Simulation summary

Compound  Theory  Remark  Result
Pnnm Zr2Se(100) on Im-3m Mo(100)  r²SCAN+rVV10  -  work of separation 2.97 J/m²; shortest distance across 2.43 Å; contact potential -0.0208 eV
F-43m InAs(111)A on P6_3/mmc MoS2(0001)  r²SCAN+rVV10  -  work of separation 0.373 J/m²; shortest distance across 3.21 Å; interface dipole -0.342 eV
Pm-3m ZrRh3(100) on F-43m LiAlGe(100)  r²SCAN+rVV10  this method failed a lab check: work of separation  work of separation 3.84 J/m²
P2/c YTaO4(11-1) on Fm-3m CaO(100)  r²SCAN+rVV10  -  work of separation 1.17 J/m²; shortest distance across 2.01 Å; interface dipole 2.36 eV
P6/mmm TiB2(10-12) on I-42m Cu2CdGeTe4(001)  r²SCAN+rVV10  this method failed a lab check: work of separation  work of separation 2.30 J/m²
Ia-3 Mg3P2(110) on I4/mcm BaTe2(112)  r²SCAN+rVV10  -  work of separation 0.692 J/m²; shortest distance across 2.53 Å; interface dipole 0.413 eV
I4/mmm In(001) on P4/mmm NbRu(101)  r²SCAN+rVV10  -  work of separation 2.45 J/m²; shortest distance across 2.77 Å; contact potential -0.469 eV
R-3m KSmS2(10-11) on I-42d CuGaS2(110)  r²SCAN+rVV10  -  work of separation 0.360 J/m²; shortest distance across 2.30 Å; interface dipole -1.53 eV